First-principles data

Crystal; Space group; System; Theory; Remark; Result
Ru2Al3; I4/mmm, #139; point defect Mg_Ru, rich limits set by the pure elements or spontaneous vacancies, ignoring other compounds; RPBE on r²SCAN geometries; not checked against measurements; "heat of solution of bulk magnesium at the Ru-rich limit 1.94 eV; heat of solution of bulk magnesium at the Al-rich limit 0.25 eV"
SiH3CH3(ads) → CH3(ads) + SiH3(ads) on Si-terminated TiSi2(111) (C54 phase) precovered with 4.4×10¹⁴ CH3CH(CH3)O per cm²; -; 1.36 nm² cell; optB88-vdW//rev-vdW-DF2; "the same calculation in rev-vdW-DF2 missed its lab check on clean surfaces' barriers; the surface itself rearranges; the layer rearranges into a lower form than its reference; an adsorbed state may be short-lived; the layer has a lower arrangement that the search missed; counts from the reactant's rearranged layer; the top may be too high, as its layer is in a higher form than the reactant's; the search may have missed a lower arrangement of the layer"; intrinsic activation energy of the surface step, from the adsorbed reactant 2.04 eV
bare monoclinic HfO2(001); -; ordered monolayer of the sulfonic acid C10H5F17O3S (R-SO3H → RSO3* + H*, R = 1H,1H,2H,2H-perfluorodecyl, H* on a surface anion), 1.9 molecules per nm², 1 per cell; BEEF-vdW on rev-vdW-DF2 geometries; "this kind of calculation missed its lab check; such changes were mostly too negative; the surface may rebuild to a lower form; includes a rearrangement of the surface"; work function shift relative to the uncoated surface, from the vacuum potential step in the absence of band bending -0.25 eV
amorphous In-Ga-Zn oxide (In:Ga:Zn = 2:3:1); -; "O atom (bonded to 2 In and 2 Zn; 3.14 Å from the defect) at an O vacancy with one H 2.5 Å away (charge -1; as H on metal; the missing O was bonded to 2 Ga and 1 Zn; the metals nearest to the vacant site are Ga at 1.4 Å, Zn at 1.6 Å, Ga at 2.9 Å, Ga at 3.4 Å and Zn at 3.4 Å)"; r2SCAN meta-GGA; "not checked against measurements; a learned potential made the glass; metals trap two of the electrons, and in HSE06 such forms are almost never as stable as charge +1; without the cell's charged background, about 0.2 eV higher per unit of positive charge; with the core hole its sign may differ"; "initial-state chemical shift of the O 1s binding energy from its mean in the defect-free film -0.35 eV; initial-state O 1s core-level binding energy shift relative to the same atom in the defect-free structure -0.08 eV"
Pt on Mo's site in amorphous MoN; -; mean over sites; RPBE on r²SCAN geometries; "not checked against measurements; a learned potential made the glass; only 1 site gave a value; sites were chosen for an easy hop of the host's atom"; "binding energy with an adjacent molybdenum vacancy, positive when binding is favorable 0.93 eV; difference in vacancy-mediated diffusion activation energy from Mo self-diffusion, taken as barrier difference less vacancy binding energy -1.81 eV"
baddeleyite (zirconium(IV) oxide); -; point defect Pd_Zr, net spin 1 μB at charge +1 and 0 μB at charge 0; r2SCAN meta-GGA; "the same atoms are lower as another defect; the host also self-traps holes; from an extrapolated curve; such barriers missed their lab check, and real ones can be far lower"; "ΔEb for hole capture, q = 0 (classical, from potential energy curves along the configuration coordinate) 0.18 eV; hole capture barrier from Marcus theory (initial charge state 0) 0.18 eV"
NbAl3; I4/mmm; Co migration by the vacancy mechanism, on Al's site, paired with a vacancy of Al, rich limits set by the pure elements or spontaneous vacancies, ignoring other compounds; RPBE on r²SCAN geometries; "the same calculation in r2SCAN missed its lab check; diffusion in real samples may be far faster"; "Q with thermal equilibrium vacancies (Nb-rich limit) 2.80 eV; Q with thermal equilibrium vacancies (Al-rich limit) 3.36 eV"
the aqueous cleavage of the Ge-O bond of Ge(GeH3)3-OGeH3 (a cluster model of germanium's native oxide) by HF2⁻; -; 3 further explicit waters, etchant at 1 mol/L, associative path; ωB97M-V/SMD//B3LYP-D4; this method missed its lab check; "gas-phase ΔEel part of the activation Gibbs energy at 25 °C -37.9 kJ/mol; implicit solvation contribution to the free energy barrier at 25 °C 36.2 kJ/mol; contribution of the zero-point energy change to the free energy of activation at 25 °C 6.7 kJ/mol; thermal enthalpy correction to ΔG‡ (excluding ZPE) at 25 °C 4.7 kJ/mol; entropic contribution (−TΔS‡) to the Gibbs free energy of activation at 25 °C 47.2 kJ/mol"
β-Si3N4(0001) with 6.0 NH2 and 6.0 NH per nm²; -; band of the symmetric N-H stretch of NH2 bonded to Hf (one mode per cell) at the reacting site before the step N-HfCl2(NH2)* + NH3 → N-HfCl(NH2)2* + HCl (earlier: HfCl4 binds at N-H and loses Cl as HCl, then NH3 replaces the grafted group's Cl with NH2, releasing HCl), 1.5 nm² cell; r²SCAN+rVV10; -; "mean length of the bonds involved in the stretch 1.017 Å; longitudinal Cartesian force constant between the bonded atoms 40.2 eV/Å²"
gas-phase formation of Ta(OH)4Br and HBr from Ta(OH)3Br2 and H2O by protonolysis; -; -; ωB97M-V//ωB97X-D3(BJ); -; "κ_Eck at 100 °C for the highest-lying TS 1; κ_Eck at 200 °C for the highest-lying TS 1; κ_Eck at 300 °C for the highest-lying TS 1; κ_Eck at 400 °C for the highest-lying TS 1"
hydroxylated hexagonal La2O3(0001) (10.0 OH/nm²); -; "surface O atom (bonded to H and 2 La, and to Al of the adsorbate; 0.2 Å above the adsorbate-free surface's top heavy atom) beside the adsorbed product of the step O-H* + AlCl3 → O-AlCl2* + HCl, coverage 0.83 per nm²"; r²SCAN ΔSCF on r²SCAN+rVV10 geometries; "its lab check passed, but had no case like this; one of several forms of this termination; the surface is metastable, as it has a lower form; the substrate's O line converged slowly; the product may have lower forms"; ΔBE_initial(O 1s) vs. substrate peak 2.02 eV
crystalline InAlP2 (P-4m2) with 6.8×10²⁰ cm⁻³ of Zn impurities at 6.25% In-site occupancy; -; ordered alloy, periodic array of neutral dopants, at the undoped r2SCAN lattice, no spin-orbit coupling; TASK on r²SCAN geometries; "the same calculation in HSE06 missed its lab check; the band edge that is followed isn't the host's outermost in this method"; calculated carrier-induced bandgap shift at matched hole density (undoped host, uniform neutralising background) 0.032 eV
InAl7N8; Cm; interstitial Pt, an ordered alloy; r²SCAN with HSE06 band edges; "a lower state may be missing; spin-orbit coupling matters here, and is left out; less sure for a partly filled d or f shell; the host's gap may be too narrow"; "(0/1+) donor level above the valence band 1.50 eV; donor ionization energy (0/1+) 3.03 eV"
lone Mg adatom at a step of Ta(110) whose edge runs along a close-packed row; -; -; transition-state theory on RPBE with PBEsol's prefactor; the same calculation in r2SCAN+rVV10 missed its lab check on barriers; "hopping rate per path along the step edge, at its foot, at 25 °C 1.2e+10 s⁻¹; hopping rate per path along the step edge, at its foot, at 100 °C 3.4e+10 s⁻¹; hopping rate per path along the step edge, at its foot, at 250 °C 1.2e+11 s⁻¹"
gallium monoarsenide; -; point defect Zr_Ga, in its lowest form at each charge; HSE06 hybrid DFT; -; one third of the trace of the isotropic elastic dipole tensor, Tr(P)/3, in the +1 charge state with the Fermi energy at the valence-band edge (positive if the defect expands the lattice) 6.5 eV
V_Ga near the Al2O3/In0.5Ga0.5As(001) interface with As termination; -; 5.4 Å into the In0.5Ga0.5As from interface 2, the lower As-terminated (001) face of In0.5Ga0.5As against Al2O3, at a site bonded to 4 As; HSE06 hybrid DFT; "one site in one model; one charge is only metastable; this method missed its lab check"; "vertical CTL from q = -2 to q = -3 with respect to the In0.5Ga0.5As VBM 1.01 eV; relaxation energy after the vertical transition from charge -2 to -3 0.37 eV; vertical CTL from q = -3 to q = -2 with respect to the In0.5Ga0.5As VBM 0.45 eV; relaxation energy after the vertical transition from charge -3 to -2 0.19 eV; mass-weighted distortion ΔQ (-2/-3) 6.1 amu^½ Å"
reaction Si2Cl6* → 2 SiCl3* on Si-terminated tetragonal MoSi2(112) precovered with 3.2 N(CH3)2 per nm²; -; 1.24 nm² cell; harmonic transition-state theory on RPBE//rev-vdW-DF2; "DFT didn't follow the whole path; may be too fast, as any rise to the separated fragments isn't counted; further bonds break past the saddle; the reactant is unbound in this method, so this means little"; "log10(kf/s⁻¹) at 200 °C -29.6; log10(kf/s⁻¹) at 300 °C -22.5; log10(kf/s⁻¹) at 400 °C -17.4"
earliest transition state on the aqueous HF2⁻ + NH4⁺ reaction path that cleaves the Si-N bond of the silicon nitride cluster Si(NH2)(OH)2-NHSiH3; -; "3 further explicit waters, etchant at 1 mol/L, its parts already together, associative path; at this point: Si-F forms"; B3LYP-D4/C-PCM; -; "silicon–nitrogen separation along the bond to the leaving group 1.699 Å; imaginary frequency magnitude 91 cm⁻¹; forming Si–F bond distance 2.621 Å; angle between the forming bond and the leaving-group bond 79 °"
low quartz (silicon(IV) oxide); -; (C_O + Na_i) complex, charge 0, spin 1/2, about C1 symmetry; r²SCAN on HSE06 geometries; -; "total carbon spin population 0.81 electrons; total sodium spin population 0.00 electrons; total oxygen spin population 0.15 electrons; total silicon spin population 0.04 electrons"
SiH2I2* → SiH2I* + I* step on Si-terminated NbSi2(10-12) at a CH3O precoverage of 7.8 nm⁻²; -; 1.53 nm² cell; r²SCAN+rVV10//rev-vdW-DF2; "the same calculation in rev-vdW-DF2 missed its lab check on clean surfaces' barriers; the saddle has no imaginary mode on a rigid slab; the surface itself rearranges; the layer rearranges into a higher form than its reference, and a lower one may exist; any barrier to entering the layer is left out"; apparent activation energy relative to the gas-phase reactant 2.43 eV
reaction 3 Ni(tmeda)Cl2(g) + 7 AlI3(g) → Ni3Al(s) + 6 AlClI2(g) + 3 tmeda(g) + 9/2 I2(g); -; tmeda: tetramethylethylenediamine; RPBE//rev-vdW-DF2; this method missed its lab check, putting depositions too far uphill; "electronic energy of reaction 1.93 eV; reaction Gibbs energy at 200 °C with all gaseous species at partial pressures of 1 bar -1.32 eV; reaction Gibbs energy at 300 °C with all gaseous species at partial pressures of 1 bar -1.91 eV; reaction Gibbs energy at 400 °C with all gaseous species at partial pressures of 1 bar -2.51 eV"
solid FeRu2(CO)12; -; molecular crystal, space group Aea2, 4 formula units per primitive cell; PBE0-D4//rev-vdW-DF2; the same calculation in rev-vdW-DF2 missed its lab check on differences between like compounds; ΔH_sub(298 K) 97.3 kJ/mol
Ni(Me-amd)2 adsorbed on Al/Ni-terminated NiAl(110) precovered with 12.2 Al per nm²; -; 1.64 nm² cell, Me-amd: N,N'-dimethylacetamidinate; rev-vdW-DF2; "the surface itself rearranges; an adsorbed state may be short-lived"; "sum of net atomic Bader charges over the adsorbate -2.80 e; adsorption-induced work function shift Δφ -1.21 eV; highest-frequency harmonic mode of the adsorbate 3076 cm⁻¹"
amorphous In-Zn-O with In:Zn = 5:1; -; "O atom (bonded to 3 In and 1 Zn; 2.32 Å from the defect) at an O vacancy (charge 0; the missing O was bonded to 3 In; nearest metals In at 2.3 Å, In at 2.3 Å, In at 2.4 Å, In at 2.8 Å and In at 3.2 Å)"; LAK on r²SCAN geometries; "such values missed their lab check; a learned potential made the glass; the sign means little, as η is near 1"; ¹⁷O quadrupolar coupling constant C_Q -2.81 MHz
h-boron nitride; P63/mmc, #194; (B_N + Si_B) complex, at the measured lattice, charge 0, spin 1/2, about Cs symmetry, nucleus: B with 2 B at 1.61 Å and 1 Si at 1.76 Å, part of the defect and with the most spin; r²SCAN on HSE06 geometries; in a test radical the isotropic part was over 25% off the all-electron value; "¹¹B Fermi contact term A_iso 270 MHz; b(¹¹B) (A∥ = a + 2b) 23.4 MHz"
cleavage of CH3CH2I* into C2H5* and I* on the (0001) face of ruthenium predosed with 3.1 Me-amd per square nanometre; -; 1.59 nm² cell, Me-amd: N,N'-dimethylacetamidinate; r²SCAN+rVV10//rev-vdW-DF2; "the same calculation in rev-vdW-DF2 missed its lab check on clean surfaces' barriers; any barrier to entering the layer is left out"; apparent activation energy relative to the gas-phase reactant -0.56 eV
an extra Ti atom in amorphous Si4O5N2; -; charge +1, Fermi level at mid-gap, mean over cells' lowest sites; r2SCAN meta-GGA; "not checked against measurements; a learned potential made the glass"; "insertion energy relative to bulk Ti 0.59 eV; solution energy relative to an isolated Ti atom -4.05 eV"
gas-phase formation of Ga(PH2)F2 and HF from GaF3 and PH3 by protonolysis; -; -; r²SCAN-D4//ωB97X-D3(BJ); the same calculation in ωB97M-V missed its lab check on activation energies; ΔH‡(298 K) relative to separated reactants on the singlet surface 14.5 kJ/mol
Br-substituted α-Al2O3(1-102) (initially bare, 1.6 O replaced per nm², 2 Br per replaced O); -; 1.22 nm² cell; HSE06//r²SCAN+rVV10; a rebuilt layer, which a real surface needn't reach; "E_VBM − E_vac for the upper half of the slab -7.71 eV; local LUMO energy in the slab's upper half (vacuum level as zero) -2.23 eV"
reaction Al(dmap)* → Al* + dmap* on Al-terminated Ni2Al3(10-11); -; dmap: 1-dimethylamino-2-propoxide; RPBE//rev-vdW-DF2; this method puts whole depositions too far uphill; reaction energy at infinite separation of the adsorbed species -0.24 eV
3C-carborundum; -; point defect Zn_Si, 3C polytype, charge +1, spin 3/2, about Td symmetry, nucleus: Si with 4 C at 1.87 to 1.89 Å, 1.87 Å from the atom with the most spin, mean of 12 alike; HSE06 hybrid DFT; -; "atomic spin population (Voronoi partitioning) 0.006 electrons; PAW-sphere s spin population of the atom -0.003 electrons; l = 1 component of the spin population in the atom's PAW sphere -0.002 electrons; d contribution to the site's PAW-sphere spin magnetisation 0.009 electrons"
gallium mononitride; -; (In_Ga + Mn_Ga) complex, charge +2, spin 1, about C1 symmetry; r²SCAN on HSE06 geometries; -; "total gallium spin population 0.11 electrons; total indium spin population 0.01 electrons; total manganese spin population 1.97 electrons; total nitrogen spin population -0.09 electrons"